DFT results

r²SCAN predicts that NaAg4F5 [I4/mmm] has a high-frequency dielectric constant ε<sub>∞</sub> (r2SCAN) of 3.71.